crystal, case, theory, remark, result
reaction AlH3(N(CH3)3)* → AlH2(N(CH3)3)* + H* on Al-terminated Al3Ti(110) precovered with 17.9 Ti per nm², lateral cell area: 1.4 nm², harmonic transition-state theory on RPBE//rev-vdW-DF2, "the program warned about an electronic state; an adsorbed state may be short-lived; it may split as it lands; the surface itself rearranges; may be too fast, as any rise to the separated fragments isn't counted", log₁₀ of the forward rate constant kf (s⁻¹) at 200 °C 13.0; log₁₀ of the forward rate constant kf (s⁻¹) at 300 °C 13.1; log₁₀ of the forward rate constant kf (s⁻¹) at 400 °C 13.1
the reaction H2O* + I* → HI* + OH* on Mo(321) precovered with 6.3 I per nm², 1.11 nm² cell, harmonic transition-state theory on r2SCAN+rVV10//rev-vdW-DF2, the same calculation in rev-vdW-DF2 missed its lab check on clean surfaces' barriers, log10 of the forward rate constant in site⁻¹ s⁻¹ at 200 °C and unit coverages -3.6; log10 of the forward rate constant in site⁻¹ s⁻¹ at 300 °C and unit coverages -0.9; log10 of the forward rate constant in site⁻¹ s⁻¹ at 400 °C and unit coverages 1.0
reaction AlH3(N(CH3)3)* → AlH2(N(CH3)3)* + H* on Al-terminated θ-CuAl2(001) precovered with 0.5 iPr-amd per nm², "1.83 nm² cell, iPr-amd: N,N'-diisopropylacetamidinate", harmonic transition-state theory on optB88-vdW//rev-vdW-DF2, "the same calculation in rev-vdW-DF2 missed its lab check on clean surfaces' barriers; may be too fast, as any rise to the separated fragments isn't counted", "log₁₀ of the forward rate constant kf (s⁻¹) at 200 °C 6.7; log₁₀ of the forward rate constant kf (s⁻¹) at 300 °C 7.9; log₁₀ of the forward rate constant kf (s⁻¹) at 400 °C 8.8; common logarithm of the reaction probability per surface collision from the gas phase at 300 °C, layer blocking not included 0.0"
reaction Ti(N(CH3)2)CpN* → Ti(N(CH3)2)(Cp)* + N* on N/Ti-terminated TiN(100), -, harmonic transition-state theory on rev-vdW-DF2, this method missed its lab check on barriers, "log₁₀ of the forward rate constant kf (s⁻¹) at 200 °C -15.2; log₁₀ of the forward rate constant kf (s⁻¹) at 300 °C -10.1; log₁₀ of the forward rate constant kf (s⁻¹) at 400 °C -6.6; log10 of the reverse rate constant in s⁻¹ at 300 °C, per site at unit coverages 10.9"
"surface reaction AlH(CH3)2* → Al(CH3)2* + H* on Al3Sc (111), Al/Sc-terminated, carrying 3.0 Cp per nm² beforehand", lateral cell area: 2.03 nm², harmonic transition-state theory on RPBE//rev-vdW-DF2, the surface itself rearranges; may include a further rebuilding of the surface, "log₁₀ of the forward rate constant kf (s⁻¹) at 200 °C 11.2; log₁₀ of the forward rate constant kf (s⁻¹) at 300 °C 11.5; log₁₀ of the forward rate constant kf (s⁻¹) at 400 °C 11.7; log10 of the reverse rate constant in s⁻¹ at 300 °C, per site at unit coverages 10.5; common logarithm of the reaction probability per surface collision from the gas phase at 300 °C, layer blocking not included -4.8"
elementary step *Ti(CH3)Cl3 → *Ti(CH2)Cl3 + *H on Si-terminated C54-TiSi2(111) in the presence of 8.8 preadsorbed CH3 per nm², lateral cell area: 1.36 nm², harmonic transition-state theory on rev-vdW-DF2, "this method missed its lab check on clean surfaces' barriers; the surface itself rearranges; an adsorbed state may be short-lived; it may split as it lands; the layer rearranges into a higher form than its reference, and a lower one may exist; may include a further rebuilding of the surface; may be too fast, as any rise to the separated fragments isn't counted", log₁₀ of the forward rate constant kf (s⁻¹) at 200 °C -11.3; log₁₀ of the forward rate constant kf (s⁻¹) at 300 °C -7.5; log₁₀ of the forward rate constant kf (s⁻¹) at 400 °C -4.8
splitting of Al(CH2CHCH2)I2* into AlI2* and CH2CHCH2* on the NiAl(100) surface with aluminum as the outermost layer, -, harmonic transition-state theory on rev-vdW-DF2, this method missed its lab check on barriers, log₁₀ of the forward rate constant kf (s⁻¹) at 200 °C 8.1; log₁₀ of the forward rate constant kf (s⁻¹) at 300 °C 8.9; log₁₀ of the forward rate constant kf (s⁻¹) at 400 °C 9.4; log10 of the reaction probability per gas-surface collision at 300 °C 0.0
Rh(CH2CHCH2)3* → Rh(CH2CHCH2)2(CH2CHCH)* + H* on Rh(211) precovered with 11.2 H/nm², lateral cell area: 1.78 nm², harmonic transition-state theory on optB88-vdW//rev-vdW-DF2, "the same calculation in rev-vdW-DF2 missed its lab check on clean surfaces' barriers; only an estimate, as no saddle converged; may be too fast, as any rise to the separated fragments isn't counted", log₁₀ of the forward rate constant kf (s⁻¹) at 200 °C 12.7; log₁₀ of the forward rate constant kf (s⁻¹) at 300 °C 12.8; log₁₀ of the forward rate constant kf (s⁻¹) at 400 °C 13.0